Computed values

| Crystal | Space group | Case | expt. | Method | Remark | Result |
|---|---|---|---|---|---|---|
| CaMg6Zn6 | P6/mmm | - | - | PET-OMAD-S (machine-learned potential) | - | volume 18.4 Å³ per atom |
| monoclinic Si2 Zr1 | C2/c, monoclinic | W atom occupying a Zr lattice site (W_Zr), 1 in 10 | - | r²SCAN | - | unit-cell edge length a 3.665 Å; b-axis lattice constant 14.76 Å; cell parameter along the c axis 3.648 Å; ⟨dNN⟩ (dopant site, 10-fold coordination) 2.743 Å; atomic volume change ΔΩ/Ω0 -1.842 % |
| L21 MnPd2In | - | - | - | HSE06 | - | magnetization M 1.16 μB per atom |
| Ag1 In5 La6 | - | (010)-cut slab, about 8 Å thick ({110} on the underlying cubic axes), with Sn for the outermost In | - | rMS-RPBEl | - | density of states within about 0.2 eV of the Fermi energy 1.146 states/eV per atom |
| hexagonal Ge3 Hf5 N1 | P63/mcm, hexagonal | neutral Hf-site vacancy (V_Hf) (17-fold site), 36-atom cell | - | r2SCAN+SOC | - | density of states within about 0.4 eV of the Fermi energy 0.414 states/eV per atom |
| Ba3Mg2Al7 | R-3m | Cd substituting for Al (6-fold site), 1 in 28 | - | AM05 | doubtful: it includes the strain energy of another functional's geometry | substitution energy E_sub 0.02 eV |
| Al1 Cl6 Co1 | - | neutral Co-site vacancy (V_Co) in a sheet, 32-atom cell | - | LDA | - | WF 7.42 eV |
| rhombohedral Au1 Bi2 Te1 | R-3m, rhombohedral | - | - | PET-OMat-S (machine-learned potential) | - | volume 29.9 Å³ per atom |
| Mg2Cu3Zn | P63/mmc | Al substituting for Zn, 1 in 6 | - | r²SCAN | - | substitution energy E_sub -0.36 eV |
| rhombohedral Bi1 S7 Ta4 | R-3m, rhombohedral | far pair | - | rVV10 | doubtful | pair interaction energy (negative = attractive) -0.118 eV |
| orthorhombic La1 Lu2 O6 Y1 | Pmn21, orthorhombic | - | - | OFR2 | - | calculated energy gap 4.45 eV |
| rhombohedral F6 Mn1 Pt1 | R-3, rhombohedral | (10-10) surface plane, 6.0 Å film | - | HSE06 | not the ground state | maximum atom-resolved spin moment 3.817 μ_B |
| orthorhombic In1 N6 Sc2 Y3 | Cmmm, orthorhombic | (010) surface plane, 7.1 Å film | - | HSEsol | - | electron affinity 1.79 eV |
| monoclinic Bi1 Hf1 O6 Sr2 | P21/c, monoclinic | (010) surface plane, 11.9 Å film | - | GGA-PBEsol | - | surface energy σ 0.74 J/m² |
| rhombohedral Ag1 Cu1 Pt2 Sc4 | R-3m, rhombohedral | neutral antisite Sc on the Pt sublattice (Sc_Pt), 32-atom cell | - | r²SCAN | - | mean outward displacement of first-shell atoms from the defect site -0.006 Å; greatest distance moved by any host atom 0.241 Å |
| wurtzite AlAs | P63mc, hexagonal | - | AlAs (F-43m): electron mass = 0.34 m_e (300 K, density-of-states, per valley) | r²SCAN | - | electron band mass 0.31 m0 |
| orthorhombic B4 Ir5 Sc2 | Fmmm, orthorhombic | - | - | rev-vdW-DF2 | - | density of states within about 0.4 eV of the Fermi energy 0.334 states/eV per atom |
| monoclinic Al1 Ga6 N7 | Cm, monoclinic | neutral N-site vacancy (V_N) (site 2 of 7), 28-atom cell, from the pure elements | - | LDA | doubtful: it includes the strain energy of another functional's geometry | formation energy 4.28 eV |
| tetragonal Ir1 Si3 Y1 | I4mm, tetragonal | (100) surface plane, 4.2 Å film | - | MS-PBEl | - | density of states within about 0.2 eV of the Fermi energy 0.568 states/eV per atom |
| Al6C3N2 | R-3m | Bi substituting for Al (next to 3 C), 1 in 18 | - | PBE0 | - | maximum atom-resolved spin moment 0.000 μ_B |
| monoclinic C1 In5 N1 P3 | Cm, monoclinic | - | - | PET-OMAD-S (machine-learned potential) | - | E_form 0.41 eV atom⁻¹ |
| hexagonal Cu3 Ga2 Y1 | P63/mmc, hexagonal | Ge atom occupying a Ga lattice site (Ge_Ga), 1 in 12 | - | LDA | doubtful: it includes the strain energy of another functional's geometry | substitution energy E_sub -0.20 eV |
| monoclinic H2 I4 La1 Sc1 | C2/m, monoclinic | - | - | r2SCAN+D3(BJ) | doubtful | electron band mass 1.86 m0 |
| tetragonal Pd2 Sb1 Ti1 | P4/mmm, tetragonal | As atom occupying a Sb lattice site (As_Sb), 1 in 8 | - | HSE06 | - | substitution energy E_sub 0.04 eV |